{"compound": "Pt2PdIn4", "system": "(10-11) film, about 7 Å thick (on the ordered crystal's own axes)", "method": "HSE06", "remark": "doubtful", "density of states within about 0.2 eV of the Fermi energy [states/eV per atom]": 0.366}